MgTi₅In₂ in Amm2
functional: DFT (r2SCAN)
Curie temperature T_C: 272 K
T_MF: 463 K
Weiss temperature: 444 K
magnon band width: 406 meV

bilayer with GeBi₂Te₄ on top of phosphorene
functional: r2SCAN+rVV10 with HSE06 band edges
remark: this method failed a lab check: barrier for holes
VBO (phosphorene − GeBi₂Te₄): -0.052 eV

Pd₃Pt₃Au₂ in C2/m, 197Au nuclear gamma resonance (NGR) spectrum
functional: DFT (r2SCAN)
quadrupole splitting ΔE_Q of Au: -0.22 mm/s
principal EFG component V_zz at the Au site: -2.04 ×10²¹ V/m²
asymmetry parameter of the electric field gradient at Au: 0.14

SrCa2Ge in Cmcm
functional: DFT (r2SCAN)
plasma frequency: 0.96 eV
RMS Fermi velocity: 2.52 ×10⁵ m/s
product of resistivity and mean free path: 148 ×10⁻¹⁶ Ω m²
lowest Drude plasma frequency: 0.72 eV
largest principal plasma frequency: 1.09 eV
best-axis ρλ: 111 ×10⁻¹⁶ Ω m²

Tl₃Ce₃VSe₈ in R-3m
functional: r2SCAN+rVV10
average Tl Bader charge: 0.58 e
average Ce Bader charge: 1.81 e
average V Bader charge: 1.46 e
average Se Bader charge: -1.08 e

Ba2BeNpSe5 in Cmc21
functional: r2SCAN+rVV10
formation energy relative to the convex hull: 31 meV atom⁻¹

AcMnAsO₆ in P312
functional: r2SCAN with spin–orbit coupling
MAE density: 0.026 MJ/m³
magnetic anisotropy ΔE: 0.019 meV per magnetic atom

film of EuSi₂ on Si (110)
functional: DFT (r2SCAN)
γ_int: 1.09 J m⁻²

Ca₂AuZn₄Ga₃ in P-4m2
functional: DFT (r2SCAN)
Au quadrupolar coupling magnitude: 46.3 MHz
highest zero-field quadrupole resonance frequency of the Au nuclei: 23.1 MHz

VMnAs in Pnma
functional: r2SCAN with spin–orbit coupling
MAE density: 0.26 MJ/m³
magnetic anisotropy ΔE: 0.035 meV per magnetic atom
anisotropy field: 2.4 T
hardness parameter κ: 2.15
theoretical maximum energy product: 14 kJ/m³

Zr₃CoP₂ in P2₁/m
functional: DFT (r2SCAN)
zirconium 4d density of states at the Fermi energy per eV per zirconium atom: 0.54
cobalt 3d density of states at the Fermi energy per eV per cobalt atom: 0.74
phosphorus 3p density of states at the Fermi energy per eV per phosphorus atom: 0.071

ErVO3 in Pnma
functional: r2SCAN+U
remark: 4f levels left out
total magnetic moment μ_tot excluding 4f electrons: 2 μB per formula unit

PtAuSbO₆ in C2/c
functional: hybrid DFT (HSE06)
calculated E_g^dir: 1.42 eV
calculated E_g (with SOC): 1.42 eV
calculated lowest direct bandgap including spin-orbit interaction: 1.43 eV

LaTaO4 in Cmc21, Ti on Ta's site, in the growth that favours it most
functional: r2SCAN with HSE06 band edges
remark: further charges may be stable; The perfect crystal gains by a distortion that a defect or a carrier set off in another calculation, so it is probably unstable at 0 K, and these numbers are for the undistorted form
defect formation energy at the valence band maximum (q = +2): -0.60 eV
defect formation energy at the valence band maximum (q = +1): 0.20 eV

MgSn₂O₃ in Pnma
functional: r2SCAN with spin–orbit coupling
undoped c-axis Seebeck coefficient at 600 K: -145 μV/K

BiGeTeO6 in P-31c
functional: DFT (r2SCAN)
minimum germanium–oxygen bond distance d_min: 1.91 Å
minimum tellurium–oxygen bond distance d_min: 2.05 Å
minimum bismuth–oxygen bond distance d_min: 2.40 Å

Cu₂MgGeTe₄ in I-42m
functional: GW (G0W0@r2SCAN)
calculated E_g^dir: 0.97 eV
calculated E_g (with SOC): 0.78 eV
calculated lowest direct bandgap including spin-orbit interaction: 0.80 eV

Fe₅Ni₆Rh in Cmmm
functional: r2SCAN with spin–orbit coupling
orbital magnetic moment of rhodium with spins along the b axis: 0.058 μB
orbital moment of Rh for c-axis magnetisation: 0.058 μB

Eu₅(BO₃)₃Cl in C222₁
functional: r2SCAN+U
Curie temperature T_C: 12 K
T_MF: 17 K
Weiss temperature: 17 K
magnon band width: 2.0 meV
stiffness constant D in the magnon dispersion E = Dq²: 3.0 meV Å²
exchange stiffness constant: 0.16 pJ/m

P42/mnm TaO2(100) on F-43m GaAs(110)
functional: r2SCAN+rVV10
remark: this method failed a lab check: work of separation
separation work: 0.33 J m⁻²

aluminum monoselenide in P6₃/mmc, holes
functional: HSE06 with spin–orbit coupling
thermopower at 300 K for a doping level of 1e+21 cm⁻³: 30 μV/K

Sc₂ZrTiO in P4/mmm
functional: r2SCAN with spin–orbit coupling
orbital moment of Zr for c-axis magnetisation: -0.012 μB
orbital moment of Ti for c-axis magnetisation: -0.020 μB
Ti orbital magnetic moment (spin quantization axis along a): -0.015 μB

amorphous Sb26Te58Se16
functional: r2SCAN with HSE06's shift
remark: a learned potential made the glass; this method failed a lab check: Tauc gap, between like materials
calculated band gap energy by the Tauc method: 0.729 eV

WMo₃Se₈ in P-6m2, electrons as charge carriers
functional: r2SCAN with spin–orbit coupling
remark: The undoped crystal's own electrons and holes change the coefficient by 10 μV/K or more up to 10¹⁸ per cm³ at 900 K, and the second set's often at heavier doping and lower temperature too. Those values hang on the gap, and on giving electrons and holes the same relaxation time. r2SCAN usually makes a gap too narrow
maximum S²σ/τ at 300 K: 19 ×10¹⁰ W/(m K² s)
maximum S²σ/τ at 600 K: 49 ×10¹⁰ W/(m K² s)
maximum S²σ/τ at 900 K: 70 ×10¹⁰ W/(m K² s)

Ti3CrIr2 in P4/mmm
functional: r2SCAN with spin–orbit coupling
MAE density: -1.16 MJ/m³
magnetic anisotropy ΔE: -0.63 meV per magnetic atom

LuAgSe₂ in P2₁2₁2₁
functional: DFT (r2SCAN)
u_rms(Se) along a at 298 K: 0.098 Å
rms displacement of Se along the b axis at 298 K: 0.102 Å
root-mean-square displacement of selenium along the c axis at 298 K: 0.100 Å

Ca₆Ge₂N in Fm-3m
functional: DFT (r2SCAN)
formation enthalpy: -0.76 eV per atom

aluminium fluoride in P4/nmm, Cl on the F site, Wyckoff 8j, x = 0.12, y = 0.12, z = 0.09
functional: r2SCAN with HSE06 band edges
transition level ε(2+/+) measured from the VBM: 0.34 eV

Ba4Zr3O10 in I4/mmm, K on Ba's site, site 4e at 0 0 0.3, in the growth that favours it most
functional: r2SCAN with HSE06 band edges
formation energy with the Fermi level at midgap: -0.44 eV

Ba₂CuWO₆ in I4/mmm
functional: DFT (r2SCAN)
lowest spin-wave speed c_min: 1.8 km/s

cadmium tin phosphide chalcopyrite
functional: MS2
formation enthalpy: -0.08 eV per atom
experimental value: formation enthalpy -89.8 kJ/mol

SrCaAuAl in Amm2
functional: DFT (r2SCAN)
principal EFG component V_zz at the Au site: 24.1 ×10²¹ V/m²
asymmetry parameter of the electric field gradient at Au: 0.79
Au quadrupolar coupling magnitude: 319 MHz
highest zero-field quadrupole resonance frequency of the Au nuclei: 175 MHz